{"formula": "CuGaSn", "sg": "F-43m", "case": "on the lattice of NiGaSn", "xc": "GGA-PBEsol", "calculated band gap [eV]": 0.00}
{"formula": "Pb₃GeSn₂S₂Se₄", "sg": "Amm2", "xc": "rev-vdW-DF2", "cell volume per atom [Å3/atom]": 26.8}